First-principles data

formula	symmetry	system	theory	remark	result
triclinic Ag2 Ba1 Se3 Sn1 Te1	P1	In_Sn defect, 1 of 4 replaced	DFT-r2SCAN	-	cell length a 6.724 angstrom; lattice parameter b 6.702 angstrom; length of lattice vector c 6.862 angstrom; ⟨dNN⟩ (dopant site, 4-fold coordination) 2.640 angstrom; ΔV_atom/V_atom -1.675 %
rhombohedral KBOC	R3m	V_K^{×} defect, 60-site supercell	r²SCAN+rVV10	doubtful: the cell isn't fully relaxed	total spin magnetic moment of the cell 0.524 Bohr magnetons; highest spin moment of any atom 0.180 Bohr magnetons